Computed values

1. In8As7Sb (I-42m), neutral Sb-on-As antisite (site 2 of 3), 32-atom cell: DFT-HSE06 theoretical width of the largest electronic gap close to EF 0.320 eV, theoretical electronic gap between occupied and empty levels 0.320 eV
2. Nb2Ta (Cmmm), (010) slab, film 6.9 angstroms in thickness: PET-MAD-S 1.6 (machine-learned potential) surface energy 2.4 J m⁻²
3. TaRu5Si4, (101) film, about 9 Å thick (on the ordered crystal's own axes), with Ir for the outermost Ru: DFT-r2SCAN vacuum work function 4.8 eV
4. CuSnBaSe3 (P21/m): MACE-MPA-0 (machine-learned potential) lowest Γ-point phonon frequency excluding acoustic modes (imaginary reported as negative) 36.83 cm⁻¹
5. PdPtSi2 (P21/m): PET-MAD-S 1.6 (machine-learned potential) (remark: without LO-TO splitting) highest Γ-point phonon frequency 381 cm⁻¹
6. NiZrMg14 (P-6m2), neutral Mg vacancy (VMg) (next to 10 Mg and 2 Zr), 32-atom supercell, referenced to the pure elements: PET-MAD-S 1.6 (machine-learned potential) ΔEf 1.2 eV
7. AlV2N (P63/mmc), (11-20) slab, film 7.1 angstroms in thickness: HSEsol (remark: doubtful: it includes the strain energy of another functional's geometry) surface energy 2.6 J m⁻²
8. TaRuCu2 (I4/mmm), (100) surface, 9.1 Å film: DFT (LDA) theoretical band-gap energy 0.0 eV
9. Al2InTi3 (P4/mmm): DFT-r2SCAN lattice parameter along the a axis 2.883 Å, c-axis length 12.28 Å
10. K4Cs2IBr5 (Cmmm): DFT-r2SCAN ΔEf -2.0 eV atom⁻¹
11. Sn2Si6C7Ge (Cm), neutral Si vacancy (VSi) (site 6 of 6), 32-atom supercell: DFT-HSE06 (remark: doubtful: the cell, or its vacuum, may be too small for this result) D(E) averaged from about 0.4 eV below to about 0.4 eV above EF 0.093 states/eV per atom
12. LaCoNiAs2, (100) film, about 8 Å thick: DFT-PBEsol lattice parameter along the a axis 4.058 Å, cell length b 10.12 Å, average distance from each atom to its closest neighbor 2.414 Å, thickness between the outermost atoms 6.625 Å